Compound  Space group  System  Functional  Remark  Result
In-Zn-O in the amorphous phase (In:Zn at. ratio 5:1)  -  O atom (bonded to 3 In; 2.55 Å from the defect) at an O vacancy holding one H (charge +1; as H on metal; the missing O was bonded to 4 In; nearest metals In at 2.1 Å, In at 2.2 Å, In at 2.2 Å, In at 2.4 Å and In at 3.8 Å)  LAK on r2SCAN geometries  such values missed their lab check; a learned potential made the glass; includes a lasting rearrangement of the glass  quadrupole coupling C_Q of ¹⁷O 5.19 MHz
α-cristobalite SiO2(101) with 4.9 single silanols per nm²  -  reaction B-O-H* + ZnEt2 → B-O-ZnEt* + C2H6 (next cycle's ligand exchange; following O-H* + BCl3 → O-BCl2* + HCl and then O-BCl2* + H2O → O-BCl(OH)* + HCl and then O-BCl(OH)* + H2O → O-B(OH)2* + HCl; the grafted B is bonded to one O of the surface), 1.63 nm² cell  HSE06-D3(BJ)//r2SCAN+rVV10  not checked against measurements  adsorption energy before reaction (negative if bound) -0.72 eV; reaction energy (from the separated reactants to the separated products) -1.47 eV; reaction energy (from the separated reactants to the separated products, at the best site found) -1.57 eV; reaction energy (from the separated reactants to the adsorbed products, before desorption) -1.64 eV; desorption energy of the gaseous product 0.16 eV
non-crystalline Ga2O3  -  O atom (bonded to 3 Ga; 1.69 Å from the defect) at interstitial H (charge -1; as a hydroxyl; nearest metals Ga at 2.4 Å, Ga at 2.5 Å, Ga at 2.7 Å, Ga at 2.7 Å and Ga at 2.8 Å)  LAK on r2SCAN geometries  such values missed their lab check; a learned potential made the glass; metals trap two of the electrons  quadrupole coupling C_Q of ¹⁷O 3.68 MHz
gas-phase oxidative addition MoHCp(CO)2 + H2 → MoH3Cp(CO)2  -  -  ωB97M-V//ωB97X-D3(BJ)  -  Eckart tunneling factor at the highest transition state (100 °C) 1; Eckart tunneling factor at the highest transition state (200 °C) 1; Eckart tunneling factor at the highest transition state (300 °C) 1; Eckart tunneling factor at the highest transition state (400 °C) 1
single W adatom on the Al(111) surface whose outermost layer is one-quarter Ti  -  -  PBEsol  the same calculation in r2SCAN+rVV10 missed its lab check on metal adatoms; the added element's arrangement is assumed  adsorption energy from the free atom (negative if bound) -4.880 eV
TiAl3  I4/mmm  V migration by the vacancy mechanism, starting from V on Al's site and a vacancy of Al, whose lowest pair has V moved to Ti's site  optB86b-vdW on r2SCAN geometries  -  magnetic moment of V (in the lowest state) 0 μB
c-BN  -  iron dopant on a boron site (FeB), charge +1, atom: N with 3 B at 1.56 Å and 1 Fe at 1.74 Å, 1.7 Å from the defect  PBEsol ΔSCF on r2SCAN geometries  such values missed their lab check  core-level N 1s binding-energy shift (relative to the perfect crystal) 0.67 eV
orthorhombic ZrSi2  Cmcm  freestanding (010) thin film (t = 3.22 nm), 21 atomic layers, Si termination top and bottom, bulk-truncated d_12(Si–Zr) = 2.14 Å  PBEsol on rescaled r2SCAN geometries  this method missed its lab check on elements' work functions  work function 5.30 eV
Si–Si oxidation reaction between the HO2⁻ anion and the Si(SiH3)F2–SiH3 molecular cluster model of silicon in water  -  cluster-continuum, 1 added explicit waters, etchant at 1 M, stepwise oxidative path  DLPNO-CCSD(T)/CBS//B3LYP-D4 plus ωB97M-V/SMD solvation  this method missed its lab check; the change with temperature is unreliable; with so few waters the barrier may be far off  log10 of the Eyring rate per bond in s⁻¹ (80 °C, 1 mol/L of etchant) 7.9
hexagonal HfB2  P6/mmm  iridium dopant on a hafnium site (IrHf)  PBEsol on r2SCAN geometries  not checked against measurements; may not be converged with the cell's size  solution energy (against bulk Ir and bulk Hf) 5.63 eV
pristine iridium (111) substrate  -  C atom (in C8H20N2Si; bonded to N and 3 C; C-N 1.51 Å, C-C 1.52 to 1.53 Å) of reacted SiH2(NHtBu)2 (split into C8H20N2Si (on Ir) and 2 × H (on Ir)), surface coverage 0.63 nm⁻²  r2SCAN ΔSCF on r2SCAN+rVV10 geometries  not checked against measurements; other products may be lower  core-level C 1s binding-energy shift (relative to C bonded to N and 3 C in gaseous SiH2(NHtBu)2, after adding the adsorbate-free surface's work function) -0.12 eV; initial-state part of the C 1s shift (relative to C bonded to N and 3 C in gaseous SiH2(NHtBu)2, after adding the adsorbate-free surface's work function) 1.80 eV; final-state (screening) part of the C 1s shift (relative to C bonded to N and 3 C in gaseous SiH2(NHtBu)2, after adding the adsorbate-free surface's work function) -1.92 eV
fluorinated bixbyite Y2O3(111), F areal density 3.1 × 10¹⁴ cm⁻²  -  reaction Y* + 3 F* + 2 HCOOH(g) → Y vacancy + YF(HCOO)2(g) + 2 HF(g) at a top Y atom (originally bonded to 3 O and 3 F), 1.94 nm² supercell  r2SCAN+rVV10  this method missed its lab check on which materials etch  overall reaction energy per atom removed 8.13 eV
m-Hf0.5Zr0.5O2 in P21/c with Se replacing anions on 1.56% of anion sites  -  fully relaxed, single Hf16Zr16O63Se SQS  r2SCAN  not checked against measurements  shortest edge of the pseudocubic cell 5.145 Å; middle edge of the pseudocubic cell 5.248 Å; longest edge of the pseudocubic cell 5.282 Å
second intermediate in the aqueous cleavage of the Sc-O bond of Sc(OH)2(H2O)-OSi(OH)3 (a cluster model of a silicate of Sc) by HF2⁻  -  3 further explicit waters, etchant at 1 mol/L, a path on which the metal first binds the new group; at this point: with the bond whole and a new group other than water on the metal  ωB97M-V/SMD//B3LYP-D4  -  Sc-O Wiberg bond order (bond to the leaving group) 0.46; intrinsic atomic orbital charge on the central Sc 1.38 e; intrinsic atomic orbital charge on the leaving O -1.03 e
gas-phase ion-pair formation e⁻ + BPhCl2 → BPhCl⁺ + Cl⁻ + e⁻  -  -  B2GP-PLYP-D3(BJ)//ωB97X-D3(BJ)  not checked against measurements  thermochemical threshold energy at 0 K 7.94 eV
orthorhombic HfO2  Pca21  polar orthorhombic cell, lattice parameters b < c < a, [100] uniaxial tension, remaining stresses fully relaxed  r2SCAN  -  distance between the Hf-O neighbours that the load stretches most (at 0% tensile strain) 2.235 Å; distance between the Hf-O neighbours that the load stretches most (at 1% tensile strain) 2.258 Å; distance between the Hf-O neighbours that the load stretches most (at 2.5% tensile strain) 2.301 Å; distance between the Hf-O neighbours that the load stretches most (at 3.8% tensile strain) 2.357 Å; distance between the Hf-O neighbours that the load stretches most (at 4.4% tensile strain) 2.395 Å; distance between the Hf-O neighbours that the load stretches most (at 5% tensile strain) 2.455 Å